## tetragonal Pd₅CuAg₄ [P4/mmm], in the Pd₅CuIn₄ lattice
SG4 results
remark: doubtful
N(E) within ~0.2 eV of EF: 0.714 states/eV per atom

## cubic AgCd [Pm3̄m], biaxial ε∥ = +0.75%, (001) plane
PBEsol results
N(E) within ~0.2 eV of EF: 0.254 states/eV per atom
average electron speed at the Fermi level: 15.13 10⁵ m/s
strain-induced change in total energy: 0.697 meV atom⁻¹
average in-plane stress (σxx + σyy)/2 (tensile > 0): 0.601 GPa

## cubic Ag₇Tl [Fm3̄m]
HSE06 results
remark: doubtful: the k-mesh, or the interpolation on it, may be too coarse
N(E) within ~0.2 eV of EF: 0.176 states/eV per atom

## orthorhombic Ti₅Si [Cmmm], 5 GPa
PBEsol results
remark: doubtful: it relaxed to a cell whose proportions differ from the given one's by over 8%
N(E) within ~0.2 eV of EF: 1.285 states/eV per atom